Calculated properties

Crystal, Case, Functional, Remark, Passivation energy ΔE_pass w.r.t. molecular O2 at E_F − E_VBM = E_g/2 in Al0.25Ga0.75N (< 0 if exothermic) [eV], "Passivation reaction energy (negative if exothermic) from H2O, releasing H2 (Fermi level at mid-gap of Al0.25Ga0.75N) [eV]"
V_N + O near the Al2O3/Al0.25Ga0.75N(0001) interface, "1.5 Å from the Al2O3/Ga-face Al0.25Ga0.75N(0001) interface (interface 1), on the Al0.25Ga0.75N side", HISS, one site in one model; the defect moves or rebonds away from this site; not checked against measurements, -4.92, -2.16